First-principles data

Task: estimate the rev-vdW-DF2 result for B absorbed at a subsurface interstitial site of the Mo/Si-terminated tetragonal MoSi2(110) surface (1.9 B atoms/nm², lowest-energy site 2.15–4.3 Å below the surface).
Answer: ν_min(B) (lowest of 3 modes, fixed host) 460 cm^-1, B vibrational frequency (second highest of three modes, frozen lattice) 659 cm^-1 and frozen-host frequency of the hardest of the three vibrational modes of the boron atom 680 cm^-1

Task: estimate the rev-vdW-DF2 result for subsurface interstitial B under the Ru(10-11) surface (1.5 B atoms/nm², most stable site up to 2.15 Å deep) (remark: a host atom moved far off its site).
Answer: ν_min(B) (lowest of 3 modes, fixed host) 312 cm^-1, B vibrational frequency (second highest of three modes, frozen lattice) 363 cm^-1 and frozen-host frequency of the hardest of the three vibrational modes of the boron atom 656 cm^-1